Calculated properties

a Si dangling bond (backed by three Si) near the interface of SiO2 on Si(001) (model 3), 0.8 Å into the Si from interface 2, total charge -1, reaction: Si-H + H in a bond of the channel → bare Si + H2
functional: DFT-HSE06
remark: one path at one site in one model; the bonds that change differ from those named; the products have a lower arrangement; this method missed its lab check
energy of the final state relative to the neutral dangling bond alone, H2 in the gas and an electron at the conduction edge of Si: 0.53 eV

Si DB with Si_2O backbonding near the interface of HfO2/SiO2/Si(001), 0.5 Å into the Si from interface 4, the lower (001) face of Si against SiO2, total charge -1, reaction: Si-H + H in a bond of the channel → bare Si + H2
functional: DFT-HSE06
remark: one path at one site in one model; the bonds that change differ from those named; the products have a lower arrangement; this method missed its lab check
energy of the final state relative to the neutral dangling bond alone, H2 in the gas and an electron at the conduction edge of Si: 0.06 eV